First-principles data

Calculations on AgSn11O24 (space group P2/m) with DFT-r2SCAN yield a magnetic moment of 0.0 μB per atom.

With r²SCAN+rVV10, we obtain for Hf4O (space group Cmce) a magnetic moment of 0.0 μB per atom.

Calculations on Sb2TeSe2 (space group R-3m) with r²SCAN+rVV10 yield a magnetic moment of 0.0 μB per atom.

Calculations on Sr2ZnMoO6 (space group P21/c, #14) with DFT-r2SCAN yield a magnetic moment of 0.0 μB per atom.

With DFT-HSE06, we obtain for pyrochlore Pt2In2O7 a magnetic moment of 0.0 μB per atom.

Calculations on BeSO4 (space group I-4) with DFT-HSE06 yield a magnetic moment of 0.0 μB per atom.

Calculations on Dy2SeS (space group R3m, #160) with r²SCAN+rVV10 (remark: 4f moments left out) yield a magnetic moment of 0.0 μB per atom.

Calculations on TiTaSbO6 (space group P-1) with r²SCAN+U yield a magnetic moment of 0.0 μB per atom.

Calculations on WMo7Br16Cl8 (space group Cm, #8) with r²SCAN+U+rVV10 yield a magnetic moment of 0.0 μB per atom.

With DFT-r2SCAN, we obtain for Ce3Te4 (space group I-43d) (remark: the magnetic order is undecided) a magnetic moment of 0.6 μB per atom.

Calculations on CuGaSiSe4 (space group I-4, #82) with DFT-HSE06 yield a magnetic moment of 0.0 μB per atom.

Calculations on hexagonal Laves phase TaCr2 with DFT (LDA) yield a magnetic moment of 0.0 μB per atom.

With DFT-r2SCAN, we obtain for ZnCo3Fe8O16 (space group P-4m2, #115) (remark: the magnetic order is undecided) a magnetic moment of 1.1 μB per atom.

With r²SCAN+U, we obtain for β-VTeO4 (space group P21/c, #14) (remark: the magnetic order is undecided) a magnetic moment of 0.2 μB per atom.

With DFT (LDA), we obtain for V8C7 (space group P4332) a magnetic moment of 0.0 μB per atom.

Calculations on La2Al17 (space group R-3m, #166) with r²SCAN+rVV10 yield a magnetic moment of 0.0 μB per atom.

With r²SCAN+U, we obtain for GaV3O9 (space group C2/c, #15) a magnetic moment of 0.0 μB per atom.

Calculations on SrMn2F6 (space group P-31m, #162) with r²SCAN+U+rVV10 (remark: the magnetic order is undecided) yield a magnetic moment of 1.1 μB per atom.

With r²SCAN+rVV10, we obtain for TlBO3 (space group R-3c, #167) a magnetic moment of 0.0 μB per atom.

Calculations on CdZn15Be16Se32 (space group I-4, #82) with B3LYP yield a magnetic moment of 0.0 μB per atom.

Calculations on Sc7AsS5 (space group Cmcm, #63) with r²SCAN+rVV10 (remark: the magnetic order is undecided) yield a magnetic moment of 0.0 μB per atom.

With DFT-r2SCAN, we obtain for AlTiN2 (space group R-3m, #166) a magnetic moment of 0.0 μB per atom.

With rev-vdW-DF2, we obtain for Ge3TeSe2 (space group P3m1, #156) a magnetic moment of 0.0 μB per atom.

Calculations on TiV2C2 (space group Immm) with DFT-PBEsol yield a magnetic moment of 0.0 μB per atom.